Simulation summary

We ran r2SCAN+rVV10 on a surface Ru atom (bonded to 6 Al and 4 Ru, and to Cl of the adsorbate; 0.1 Å above the adsorbate-free surface's top heavy atom; one of 4 alike) beside intact adsorbed WCl6 on bare (110) face of RuAl (adsorbate coverage of 1.00 per nm²) (remark: at best metastable, as a reacted form is lower) and found that its shortest bond length Ru-Al is 2.55 Å, its longest bond length Ru-Al is 2.64 Å, its shortest bond length Ru-Ru is 2.89 Å, its longest bond length Ru-Ru is 3.05 Å and its bond length Ru-Cl (to the adsorbate) is 2.58 Å.